With r2SCAN meta-GGA, we obtain for Rb2MnH5 (P4/mmm) a mean vibrational wavenumber of the Rb sublattice of 72 cm⁻¹, a mean vibrational wavenumber of the Mn sublattice of 166 cm⁻¹ and a mean vibrational wavenumber of the H sublattice of 856 cm⁻¹.
Calculations on Ag2CdSiTe4 (I-42m) with r2SCAN with spin–orbit coupling (remark: The undoped crystal's own electrons and holes change the coefficient by 10 μV/K or more up to 10¹⁸ per cm³ at 600 K and up to 10¹⁹ at 900 K, and the second set's often at heavier doping and lower temperature too. Those values, of which some even have their sign reversed, hang on the gap, and on giving electrons and holes the same relaxation time. r2SCAN usually makes a gap too narrow. HSE06 gives these bands a gap of 0.90 eV) yield an intrinsic charge-carrier density (ni, 300 K) of 1.3e+14 per cm³, an intrinsic charge-carrier density (ni, 600 K) of 7.1e+16 per cm³ and an intrinsic charge-carrier density (ni, 900 K) of 1e+18 per cm³.
Calculations on electrons in rhombohedral AgBiSe2 (R-3m) with HSE06 with spin–orbit coupling yield a thermoelectric power at 600 K and a carrier density of 1e+18 cm⁻³ of -70 uV/K, a thermoelectric power at 600 K and a carrier density of 1e+19 cm⁻³ of -271 uV/K, a thermoelectric power at 600 K and a carrier density of 1e+20 cm⁻³ of -134 uV/K and a thermoelectric power at 600 K and a carrier density of 1e+21 cm⁻³ of -61 uV/K.
With r2SCAN meta-GGA, we obtain for LaRhTeO6 (P-31c, #163) (T = 300 K) an ω at 50% κph accumulation of 74 cm⁻¹ and an ω at 90% κph accumulation of 254 cm⁻¹.
With r2SCAN with spin–orbit coupling, we obtain for electrons in ZnAlON (Pca21) a thermoelectric power at 900 K and a carrier density of 1e+18 cm⁻³ of -488 uV/K, a thermoelectric power at 900 K and a carrier density of 1e+19 cm⁻³ of -293 uV/K and a thermoelectric power at 900 K and a carrier density of 1e+20 cm⁻³ of -123 uV/K.
In the lab, PbO (Pbcm) shows a static permittivity of 25.9 (β-PbO massicot, orthorhombic). With r2SCAN meta-GGA, we obtain for β-PbO (Pbcm, #57) an average electronic dielectric constant of 6.20, an average total dielectric constant (electronic + ionic) of 47.4, an average polar phonon energy of 43 meV and a mean energy of the phonon modes ⟨Eph⟩ of 27 meV.
Calculations on Ba2Eu2Cu2Ti2O11 (P4/mmm, #123) with r2SCAN meta-GGA (remark: has imaginary modes; without LO-TO splitting) yield a top zone-centre optical mode of 713 cm⁻¹.
Calculations on U2TiS5 (Pnma, #62) with r2SCAN meta-GGA (remark: has imaginary modes; without LO-TO splitting) yield a top zone-centre optical mode of 344 cm⁻¹.